Computed values

| Formula | Space group | Functional | Remark | Excess enthalpy over a mechanical mixture of P-31m SrOs$_2$O$_6$ and P-31m SrFe$_2$O$_6$ [meV/atom] |
|---|---|---|---|---|
| trigonal SrFeOsO$_6$ | P312 | PBEsol+U+SOC | doubtful: it includes the strain energy of another functional's geometry | -12.50 |